Computed values

compound	symmetry	case	theory	remark	result
MgAgAs-type TiPtGe(110) surface	-	slab thickness = 6.2 Å	PBE	doubtful: it includes the strain energy of another functional's geometry	surface energy σ 2.0 J/m²
Lu	P63/mmc	(0001) surface, 5.5 Å film	PBE	-	mean NN distance 3.298 angstrom; slab thickness d between the centres of the outermost atoms 2.606 angstrom; minimum interatomic distance 3.298 angstrom